Calculated properties

crystal	symmetry	case	functional	formation energy [eV per atom]	experiment
Mo2Be17	R-3m	-	r2SCAN meta-GGA	-0.14	-
RbLuGeTeO7	Ima2	-	DFT (PBEsol)	-1.94	-
TiSbO2	C2/c	no spin	r²SCAN+U+rVV10	-2.43	-
(NH4)5KTa6Cl20	Cm, monoclinic	-	r2SCAN meta-GGA	-1.05	-
AlCrGeSe5	Pnma, orthorhombic	-	r²SCAN+rVV10	-0.65	-
Mg3NiO4	I4/mmm, tetragonal	-	DFT (PBEsol)	-2.25	-
Mn2SiO4	Fddd	-	r2SCAN meta-GGA	-2.40	Mn2SiO4 (Pnma): formation enthalpy -1730.5 kJ/mol, or -2.5622 eV/atom (298 K)
ScTa6Ge	F4132, cubic	-	r2SCAN meta-GGA	0.01	-
Cu2In2O5	P21212, orthorhombic	-	r²SCAN+U	-1.42	-
BaThZr2ON4	P4/mmm, tetragonal	-	r2SCAN meta-GGA	-2.05	-
FeRh3Bi12	R-3	-	r²SCAN+rVV10	-0.06	-
Fe7Ir2	P-3m1, trigonal	-	r2SCAN meta-GGA	-0.14	-
NaBi2SbO6	P21/c, monoclinic	non-spin-polarized	r²SCAN+rVV10	-1.59	-
Mn3F8	Cmmm, orthorhombic	-	r²SCAN+U	-2.81	-
MgAg2GePo4	I-4	-	r2SCAN meta-GGA	-0.13	-
Al2NbO5	P-1, triclinic	-	r2SCAN meta-GGA	-3.04	-
Y7B	R-3m, rhombohedral	-	r2SCAN meta-GGA	-0.08	-
MnCoAsF	P4/nmm	-	r²SCAN+rVV10	-1.09	-
AlGe2N3	Pca21, orthorhombic	-	r²SCAN+rVV10	-0.61	-
BiPtO4	R-3	-	r²SCAN+rVV10	-0.85	-
GeTcO4	I41md, tetragonal	-	r2SCAN meta-GGA	-1.71	-
CsCu3TiSe4	P21/m, monoclinic	-	HSEsol	-0.91	-
Sc3MgSi	P4/nmm, tetragonal	-	r2SCAN meta-GGA	-0.37	-
ZrMoO4	P-1	-	r2SCAN meta-GGA	-2.80	-